Simulation summary

When a (10-10) slab of IrPt2 (P-3m1) (7.2 Å slab) is calculated with DFT-PBEsol (remark: doubtful), the average DOS within approximately ±0.2 eV of the Fermi level is 1.465 states/eV per atom.
When a (11-20) slab of Zr4GaPN2 (P-6m2) (8.3 Å slab) is calculated with DFT (LDA), the average DOS within approximately ±0.2 eV of the Fermi level is 0.478 states/eV per atom.
When a (010) slab of ordered LaGa0.5Al2.5 (Amm2) (13.2 Å slab) is calculated with N12 (remark: doubtful), the average DOS within approximately ±0.2 eV of the Fermi level is 0.540 states/eV per atom.
We ran HSEsol+SOC on a (100) slab of MgLa2Co2 (P4/mbm) (10.9 Å slab) and found that its average DOS within approximately ±0.2 eV of the Fermi level is 0.524 states/eV per atom.
When a (010) slab of Y2RhSn (P21/m) (3.9 Å slab) is calculated with DFT-r2SCAN, the average DOS within approximately ±0.2 eV of the Fermi level is 0.793 states/eV per atom.
When a (100) slab of Pd2CuAl (I4/mmm) (8.0 Å slab) is calculated with MS0 (remark: doubtful), the average DOS within approximately ±0.2 eV of the Fermi level is 0.388 states/eV per atom.
When a (10-11) slab of Cu3Si2 (R-3m) (4.6 Å slab) is calculated with DFT-HSE06 (remark: doubtful), the average DOS within approximately ±0.2 eV of the Fermi level is 0.217 states/eV per atom.
When a (100) slab of LaPdAuSn2 (P4/nmm) (4.6 Å slab) is calculated with HSE12, the average DOS within approximately ±0.2 eV of the Fermi level is 0.470 states/eV per atom.